Simulation summary

With PBEsol, we obtain for Cu₂NiPd₃ in P4/mmm a D(E) averaged from about 0.2 eV below to about 0.2 eV above E_F of 0.867 states/eV per atom, a spin polarisation near the Fermi level of -55.78 %, a modulus of rigidity (Hill average) of 42.79 GPa, a Hill-averaged Young's modulus of 119.4 GPa, a stiffness matrix element C11 of 206.6 GPa and a stiffness matrix element C12 of 178.2 GPa. Calculations on Ta7Cr in I4/mmm (on the lattice of V7Cr) with MACE-MPA-0 (machine-learned potential) yield a modulus of rigidity (Hill average) of 48.50 GPa, a Hill-averaged Young's modulus of 141.6 GPa, a stiffness matrix element C11 of 681.5 GPa, a stiffness matrix element C12 of 491.2 GPa, a stiffness matrix element C13 of 564.4 GPa and a stiffness matrix element C33 of 635.0 GPa. Calculations on SnCoIrV in F-43m with SevenNet-0 (machine-learned potential) yield a lowest optical phonon frequency at Γ (imaginary shown as negative) of -35.07 cm⁻¹. Calculations on HgAgSI in Pmma (under biaxial strain of +2.4% in the (001) plane, other dimensions fixed) with LMBJ (remark: doubtful) yield a m_h* (harmonic average over directions) of 1.674 m_e. With r²SCAN, we obtain for Al₅Rh₂Ta in I4/mmm (pressure: 6 GPa) a stiffness matrix element C33 of 287.7 GPa, a stiffness matrix element C44 of 125.5 GPa, a ν (Hill average) of 0.248, a longitudinal sound velocity v_l (polycrystalline) of 6.689 km/s, a S-wave velocity of the polycrystalline material of 3.872 km/s and a Debye temperature from elastic constants of 528.8 K. With PET-OMat-S (machine-learned potential), we obtain for Ni₂PdCu₃Fe₆ in P4/mmm ((001) biaxial strain, ε = -1.5%) an atomic volume of 11.8 A^3/atom. With r²SCAN, we obtain for BiO₂ in I4₁/amd a crystal density of 7.577 g/cc, a mean nearest-neighbour distance of 2.222 Å, a lattice parameter a of 4.250 Å, a lattice constant c of 11.70 Å and a shortest interatomic distance involving Bi of 2.222 Å. Calculations on CrBaF₆ in Fm-3m with r²SCAN+SOC (remark: doubtful: the run may have ended in a false, metastable or unconverged electronic or spin state) yield a D(E) averaged from about 0.2 eV below to about 0.2 eV above E_F of 0.998 states/eV per atom.